Computed values

| Compound | Symmetry | System | Theory | Result |
|---|---|---|---|---|
| Ge5Si7C4 | P1 | neutral Ge vacancy (site 1 of 5), 32-atom cell | DFT (LDA) | electronic density of states near the Fermi level (within about 0.4 eV) 0.175 states/eV per atom |
| Fe4Co3Ni3 | Pm | - | DFT (r2SCAN) | electronic density of states near the Fermi level (within about 0.4 eV) 0.808 states/eV per atom; degree of spin polarisation around EF -68.01 %; maximum atom-resolved spin moment 2.958 μ_B |
| monoclinic S4V3 | C2/m | - | BLYP | electronic density of states near the Fermi level (within about 0.4 eV) 0.583 states/eV per atom; degree of spin polarisation around EF 27.54 %; maximum atom-resolved spin moment 1.913 μ_B |
| Ba2TaRuO6 | Fm-3m | Sb substituting for Ta, 1 in 4 | AM05 | electronic density of states near the Fermi level (within about 0.4 eV) 0.393 states/eV per atom; degree of spin polarisation around EF -41.76 %; total magnetic moment per cell 4.326 μ_B; maximum atom-resolved spin moment 0.842 μ_B |
| tetragonal BiLaY | P4/nmm | neutral missing lanthanum atom, 24-atom cell | DFT (r2SCAN) | electronic density of states near the Fermi level (within about 0.4 eV) 0.961 states/eV per atom |
| monoclinic HfO12Sc6Zr | Pm | - | DFT (r2SCAN) | electronic density of states near the Fermi level (within about 0.4 eV) 0.123 states/eV per atom; shear modulus (VRH average) 95.04 GPa; E_VRH 246.5 GPa; E_mix (ref. Sc3ZrO6 and Sc3HfO6, both P21/m) 0.126 meV atom⁻¹; ν (Hill average) 0.297; polycrystalline longitudinal sound velocity 7.727 km/s |
| tetragonal La2P4Rh3Zn | P-4m2 | indium-on-zinc substitution, 1 in 4 | hybrid DFT (HSE06) | electronic density of states near the Fermi level (within about 0.4 eV) 0.256 states/eV per atom |
| HfCoAs | Pnma | - | DFT (r2SCAN) | electronic density of states near the Fermi level (within about 0.4 eV) 0.393 states/eV per atom |